First-principles data

Compound, Space group, Case, Functional, Remark, Result, experimental value
tetragonal La2Ni3CuSb4, "P-4m2, no. 115", -, r²SCAN, -, ΔEf -0.72 eV per atom, -
Se8S, C2, (100) surface, r²SCAN+rVV10, -, ionization potential 5.35 eV, -
monoclinic Ta2MoTe6, "C2/m, no. 12", -, r²SCAN+D4, -, volumetric mass density 8.25 g/cm3; energy above the convex hull of competing phases 20 meV per atom; N(EF) 0.27 per eV per atom, -
tetragonal Mn4NiSb2, "I4/mcm, no. 140", -, r²SCAN, -, total magnetic moment per atom 2.29 μB per atom, -
ZnO, F-43m, -, HSE06, -, theoretical energy gap 2.42 eV, band gap 3.27 eV (zinc blende)
NbSbO5, Cc, -, r²SCAN, -, G 30 GPa; modulus of elasticity 80 GPa, -
hexagonal Al2Ta3Si2S12(0001), "P-62m, no. 189", -, r²SCAN, -, γ_surf 0.04 J m⁻², -
monoclinic YCuThTe4, "P2/m, no. 10", -, r²SCAN+D4, -, G 14 GPa; modulus of elasticity 36 GPa, -
hexagonal NaMoN2, "P6_3/mmc, no. 194", -, r²SCAN, -, volumetric mass density 5.58 g/cm3; energy above the convex hull of competing phases 56 meV per atom; atomization energy per atom 4.55 eV per atom; N(EF) 0.49 per eV per atom, -
tetragonal RuCu2Al2, "I4/mmm, no. 139", -, r²SCAN, -, average volume per atom 12.7 Å³/atom, -
monoclinic CsRbSc2O4(011), "Pc, no. 7", -, r²SCAN+rVV10, may be polar, γ_surf 1.00 J m⁻², -
monoclinic Sr2CaAl2As2P2, "C2/c, no. 15", -, derived from a search for surface states (r²SCAN), may differ on a face or cut of like energy, "semi-local surface gap normalised to the bulk value, Eg,surf/Eg,bulk 100 %", -